CsPbInBrCl5 [P1, triclinic] was studied in HSE (remark: doubtful: it includes the strain energy of another functional's geometry), where its energy of mixing from CsPbInCl6 and CsPbInBr6 in the P312 structure equals -0.009 meV/atom.